When interfacial Zn at coincident W(001)/TiN(001) (most stable interstitial site, one solute atom per 0.80 nm², matched at 8:9 surface cells, rotated by 45°, TiN strained by -0.2% and -0.2%) is calculated with DFT-r2SCAN (remark: not checked against measurements; an idealized interface, with no sites tried inside the TiN), the ΔE_seg (bulk W substitutional reference, negative = exothermic segregation) is -1.86 eV.
When the O atom (of those within 4 Å) whose 1s level changes most at an O vacancy (charge 0) in amorphous In-Ga-Zn oxide (In:Ga:Zn = 1:1:4) is calculated with r²SCAN with a full core hole (remark: such values missed their lab check; a learned potential made the glass; some sites may ionize in a larger cell; some sites include a lasting rearrangement of the glass), the O K-edge XAS centroid shift versus the same atom in the defect-free cell, averaged over 3 sites with 1 In, 1 Ga and 2 Zn neighbours is -0.11 eV and the O K-edge NEXAFS centroid shift from the defect-free reference at the same atom, averaged over 5 sites with 4 Zn nearest neighbors is -0.16 eV.